- tantalum [Im-3m], relaxed [100] tensile loading at a fixed hydrostatic pressure of 8 GPa, with the pressurized crystal as the stress and strain reference: r2SCAN meta-GGA distance between the Ta-Ta neighbours that the load stretches most (at 12.5% tensile strain) 3.670 Å, distance between the Ta-Ta neighbours that the load stretches most (at 15% tensile strain) 3.752 Å, distance between the Ta-Ta neighbours that the load stretches most (at 16.5% tensile strain) 3.801 Å, distance between the Ta-Ta neighbours that the load stretches most (at 17.5% tensile strain) 3.833 Å, distance between the Ta-Ta neighbours that the load stretches most (at 18.1% tensile strain) 3.853 Å, distance between the Ta-Ta neighbours that the load stretches most (at 18.8% tensile strain) 3.874 Å
- the reaction AlH3Cl* → AlH3* + Cl* on Al/Sc-terminated Al3Sc(111): r²SCAN+rVV10//rev-vdW-DF2 (remark: the same calculation in rev-vdW-DF2 missed its lab check) activation barrier from the adsorbed reactant 0.25 eV
- amorphous SiO2 with an areal OH density of 4.1 groups/nm², reaction O-H* + SiMe2(NMe2)2 → O-SiMe2(NMe2)* + HNMe2 (first ligand exchange), surface cell area 1.45 nm²: RPBE//r²SCAN+rVV10 (remark: r2SCAN+rVV10 missed its lab check on barriers; a higher saddle may lie on the way; one patch of a glass that a learned potential made; other bonds change too; the saddle covers only a later part of the step) reverse barrier (from the adsorbed products) 1.04 eV, overall barrier (largest rise from any state to a later one, desorption included) 1.31 eV
- N in place of one Si atom 0.6 Å below the Si-terminated hexagonal MoSi2(10-11) surface, N moves off-site on relaxation: r²SCAN+rVV10 on rescaled rev-vdW-DF2 geometries (remark: the same calculation in rev-vdW-DF2 missed its lab check on pure metals; metastable, as a structure with a displaced host atom lies over 1 eV lower) substitution energy (N taken from gaseous NH3 minus 3/2 H2, Si returned to solid Si) 1.99 eV, segregation energy (from the like site 4.5 Å deep, negative if this site is favored) -1.95 eV
- slab model of the orthorhombic Pca21 Hf0.5Zr0.5O2 (011) surface (free-standing, 8 cation layers), spontaneous polarization along c, Hf/Zr/Hf/Zr plane sequence, top and bottom surfaces each with 3 NH3 added per 37 Å²: r²SCAN on r²SCAN+rVV10 geometries (remark: not checked against measurements) energy of the crystal that it was cut from relative to the bulk monoclinic (P21/c) phase 54.6 meV per cation
- CrB-type calcium monosilicide [Cmcm]: HSE06 hybrid DFT (remark: not checked against measurements) Fermi surface area summed over both spins 9.30 Å⁻², mean Fermi velocity 5.35 ×10⁵ m/s, density of states at the Fermi level 0.290 states/(eV atom)
- hydroxylated monoclinic ZrO2(-111), with 4.5 bridging OH per nm², band of the rock of CH3 bonded to Si (mixed with the antisymmetric Si-C stretch of CH3 bonded to Si; the 3rd highest in wavenumber of 3 such; 2 modes per cell) at the reacting site after the step O-H* + SiMe3(NMe2) → O-SiMe3* + HNMe2, 1.3 nm² cell: r²SCAN+rVV10 (remark: such values missed their lab check in r2SCAN+rVV10; the product may have lower forms) harmonic wavenumber (intensity-weighted mean) 680 cm-1, harmonic wavenumber with D in place of H 530 cm-1
- intermediate in the aqueous oxidation of the Si-H bond of Si(OH)3-H by H2O2, 3 further explicit waters, etchant at 1 mol/L, multistep oxidation; at this point: adduct: B3LYP-D4/C-PCM Si-H distance (bond to the leaving group) 1.481 Å